{"compound": "F-terminated amorphous HfO2 (6.7 F nm⁻²)", "system": "C atom (bonded to 3 H and Si; one of 6 alike) of intact adsorbed SiMe3(NHSiMe3), coverage 0.84 per nm²", "method": "r2SCAN on r2SCAN+rVV10 geometries", "remark": "one small patch, and a learned potential made the glass; the surface is metastable, as it has a lower form", "Bader atomic charge q(C) in the electronic ground state [e]": -0.71, "Bader charge on C in the core-hole state, including the charge of the hole [e]": -1.38, "number of electrons gained by the adsorbate on core-hole formation from Bader analysis, which overestimates the charge transfer": 0.08, "spread of initial-state C 1s binding-energy shifts over like sites (maximum minus minimum) [eV]": 0.70}